Calculations on the complex formed by tantalum replacing hafnium and a hydrogen interstitial defect in monoclinic hafnium oxide (P21/c, no. 14) (net spin moment: 1 μB for charge +1, 0 μB for charge 0, metastable defect configuration for charge +1) with HISS (remark: one charge is never the lowest (negative U)) yield a total mass-weighted distortion ΔQ (+1/0) of 5.10 amu^½ Å and a max. atomic displacement, +1/0 of 1.08 angstrom.
With ωB97X-D3(BJ), we obtain for the product complex for the gas-phase ligand-exchange reaction GeCl3CH2CH3 + Zn(C2H5)2 → GeCl2(CH2CH3)2 + Zn(C2H5)Cl (in the singlet electronic state) a scissile Ge–Cl bond distance of 3.93 angstrom, a bond order (Mayer) of the Ge–Cl bond broken on going from reactants to products of 0.00, a scissile Zn–C bond distance of 4.39 angstrom, a bond order (Mayer) of the Zn–C bond broken on going from reactants to products of 0.00, a Ge–C separation for the bond created by the reaction of 1.93 angstrom and a MBO of the Ge–C bond that forms in the reaction of 1.08.
Calculations on O vacancy with 2 added H atoms near the monoclinic HfO2(001)/amorphous SiO2 interface (0.2 Å from interface 1, on the monoclinic HfO2 side) with DFT (r2SCAN) (remark: one site in one model; a metastable level in HSE06; includes a wider rearrangement of the stack; the same calculation in HSE06 missed its lab check) yield a trap energy above the monoclinic HfO2 valence band, +1/0 transition of 1.68 eV.
With PBEsol at r2SCAN's lattice, we obtain for the complex formed by fluorine replacing carbon and a silicon vacancy in 4H-silicon carbide (4H polytype, charge 0, C1 but nearly Cs symmetry, atom: the defect's F, with 3 Si as neighbours) a highest single-atom vibrational wavenumber with all other atoms frozen of 278 cm-1.